First-principles data

Crystal  Space group  Theory  Magnetization M [Bohr magnetons per atom]
LuCoO₃ perovskite  -  DFT-r2SCAN  0.00
K₃Ta₃O₆(BO₃)₂  P-62m, #189  DFT-r2SCAN  0.00